{"formula": "interstitial hydrogen in amorphous indium–gallium–tin–zinc oxide, In:Ga:Sn:Zn = 2:1:1:2", "case": "averaged over samples, E_F at the CBM, relative to ½H2", "xc": "DD-PBE0", "remark": "a learned potential made the glass; the activation energy is too high, to judge by measurements on In-Ga-Zn oxides", "ΔE_f(min) + ΔE_m(long-range) for charge state +1 [eV]": 0.49}
{"formula": "H_i in a-In-Hf-Zn-O (In:Hf:Zn = 3:1:2)", "case": "model 4 (145 atoms/cell), Fermi level at E_C, reservoir ½H2", "xc": "HSE06 (relaxed in HSE06)", "remark": "a learned potential made the glass; the activation energy is too high, to judge by measurements on In-Ga-Zn oxides", "ΔE_f(min) + ΔE_m(long-range) for charge state +1 [eV]": 0.52}
{"formula": "H_i in a-In-Ga-Zn-O (In:Ga:Zn = 2:1:3)", "case": "model 5 (162 atoms/cell), Fermi level at E_C, reservoir ½H2", "xc": "HSE06", "remark": "a learned potential made the glass; the activation energy is too high, to judge by measurements", "ΔE_f(min) + ΔE_m(long-range) for charge state +1 [eV]": 0.19}
{"formula": "H_i in a-In-Sn-Zn-O (In:Sn:Zn = 3:1:2)", "case": "averaged over samples, E_F at the CBM, relative to ½H2", "xc": "r2SCAN", "remark": "a learned potential made the glass; the activation energy is too high, to judge by measurements on In-Ga-Zn oxides", "ΔE_f(min) + ΔE_m(long-range) for charge state +1 [eV]": -0.30}
{"formula": "interstitial H in amorphous In-Ga-Zn oxide (In:Ga:Zn = 4:1:1)", "case": "mean over samples, Fermi level at the conduction band minimum, against ½H2", "xc": "HSE06 (relaxed in HSE06)", "remark": "a learned potential made the glass; the activation energy is too high, to judge by measurements", "ΔE_f(min) + ΔE_m(long-range) for charge state +1 [eV]": -0.06}
{"formula": "H_i in a-In-Ga-Zn-O (In:Ga:Zn = 5:1:3)", "case": "model 4 (168 atoms/cell), Fermi level at E_C, reservoir ½H2", "xc": "HSE06", "remark": "a learned potential made the glass; the activation energy is too high, to judge by measurements", "ΔE_f(min) + ΔE_m(long-range) for charge state +1 [eV]": -0.16}
{"formula": "amorphous indium gallium oxide (In:Ga = 1:1 in atomic ratio) with interstitial hydrogen", "case": "averaged over samples, E_F at the CBM, relative to ½H2", "xc": "r2SCAN", "remark": "a learned potential made the glass; the activation energy is too high, to judge by measurements", "ΔE_f(min) + ΔE_m(long-range) for charge state +1 [eV]": 0.10}
{"formula": "H at an interstitial site in amorphous InGaZnO4 formed by cooling at 270 K/ps", "case": "model 5 (168 atoms/cell), Fermi level at E_C, reservoir ½H2", "xc": "HSE06", "remark": "a learned potential made the glass; the activation energy is too high, to judge by measurements", "ΔE_f(min) + ΔE_m(long-range) for charge state +1 [eV]": -0.03}
{"formula": "amorphous indium zinc oxide (In:Zn = 2:1 in atomic ratio) with interstitial hydrogen", "case": "averaged over samples, E_F at the CBM, relative to ½H2", "xc": "DD-PBE0", "remark": "a learned potential made the glass; the activation energy is too high, to judge by measurements", "ΔE_f(min) + ΔE_m(long-range) for charge state +1 [eV]": 0.03}
{"formula": "interstitial H in amorphous In-Sn oxide (In:Sn = 9:1)", "case": "153-atom sample no. 1, Fermi level at the conduction band minimum, against ½H2", "xc": "HSE06 (relaxed in HSE06)", "remark": "a learned potential made the glass; the activation energy is too high, to judge by measurements on In-Ga-Zn oxides", "ΔE_f(min) + ΔE_m(long-range) for charge state +1 [eV]": -0.31}
{"formula": "interstitial H in amorphous Sn-Zn oxide (Sn:Zn = 1:2)", "case": "154-atom sample no. 3, Fermi level at the conduction band minimum, against ½H2", "xc": "r2SCAN", "remark": "a learned potential made the glass; the activation energy is too high, to judge by measurements on In-Ga-Zn oxides", "ΔE_f(min) + ΔE_m(long-range) for charge state +1 [eV]": 0.06}
{"formula": "H_i in a-In-Si-Zn-O (In:Si:Zn = 3:1:2)", "case": "model 4 (145 atoms/cell), Fermi level at E_C, reservoir ½H2", "xc": "HISS", "remark": "a learned potential made the glass; the activation energy is too high, to judge by measurements on In-Ga-Zn oxides", "ΔE_f(min) + ΔE_m(long-range) for charge state +1 [eV]": 0.45}
{"formula": "H_i in a-In-Ga-Zn-O (In:Ga:Zn = 3:1:1)", "case": "averaged over samples, E_F at the CBM, relative to ½H2", "xc": "HSE06", "remark": "a learned potential made the glass; the activation energy is too high, to judge by measurements", "ΔE_f(min) + ΔE_m(long-range) for charge state +1 [eV]": -0.01}